Simulation summary

B2GP-PLYP-D3(BJ)//ωB97X-D3(BJ) predicts that the gas-phase dissociative ionization e⁻ + SiH3(NEt2) → SiH3⁺ + NEt2 + 2 e⁻ (remark: not checked against measurements) has a thermochemical threshold at 0 K of 11.76 eV. ωB97M-V//ωB97X-D3(BJ) gives dissociative ionization of gaseous RuF2(OH) into RuF(OH) + F⁺ + 2 e⁻ by electron impact (remark: not checked against measurements) a thermochemical threshold at 0 K of 20.95 eV. r²SCAN-D4//ωB97X-D3(BJ) gives the gas-phase dissociative electron attachment e⁻ + GaMe2(iBu) → GaMe(iBu)⁻ + CH3 (remark: not checked against measurements) a thermochemical threshold at 0 K of 1.98 eV. B2GP-PLYP-D3(BJ)//ωB97X-D3(BJ) gives the gas-phase dissociative ionization e⁻ + MoCp(OH)2 → MoCp(OH) + OH⁺ + 2 e⁻ (remark: not checked against measurements; a ground state's spin is unsure) a thermochemical threshold at 0 K of 16.56 eV. PBE0-D3(BJ)//ωB97X-D3(BJ) gives e + ZrOCl → O + ZrCl+ + 2e (dissociative ionization, gas phase) (remark: not checked against measurements) a thermochemical threshold at 0 K of 14.26 eV. PBE0-D3(BJ)//ωB97X-D3(BJ) predicts that SO2Br⁻ formation by electron attachment to gas-phase SO2Br2 with loss of a neutral bromine atom (remark: not checked against measurements) has a thermochemical threshold at 0 K of -2.13 eV. PBE0-D3(BJ)//ωB97X-D3(BJ) predicts that the electron-induced cleavage of a free Mo(C4H6)(CO) molecule into neutral Mo(C4H6), the CO⁺ fragment ion and 2 outgoing electrons (ligand: butadiene) (remark: not checked against measurements; a ground state's spin is unsure) has a thermochemical threshold at 0 K of 16.22 eV. CCSD(T)//ωB97X-D3(BJ) predicts that e + SeOF4 → F + SeOF3+ + 2e (dissociative ionization, gas phase) (remark: not checked against measurements) has a thermochemical threshold at 0 K of 13.30 eV. CCSD(T)//ωB97X-D3(BJ) gives the electron-attachment-induced cleavage of vapor-phase VBr3 into neutral VBr2 and the atomic bromine anion (remark: not checked against measurements; some of this molecule's thresholds have a large triples correction) a thermochemical threshold at 0 K of -0.42 eV. r²SCAN-D4//ωB97X-D3(BJ) predicts that the gas-phase dissociative electron attachment e⁻ + SiH2=NH → SiH2N + H⁻ (parent molecule: silanimine) (remark: not checked against measurements) has a thermochemical threshold at 0 K of 3.78 eV. PBE0-D3(BJ)//ωB97X-D3(BJ) predicts that the gas-phase dissociative electron attachment e⁻ + IrCp → Ir + Cp⁻ (remark: not checked against measurements; includes a large, rough spin-orbit shift) has a thermochemical threshold at 0 K of 1.18 eV. ωB97M-V//ωB97X-D3(BJ) predicts that the gas-phase ion-pair formation e⁻ + GaBr3(NCMe) → GaBr3⁻ + MeCN⁺ + e⁻ (NCMe: acetonitrile) (remark: not checked against measurements) has a thermochemical threshold at 0 K of 10.65 eV.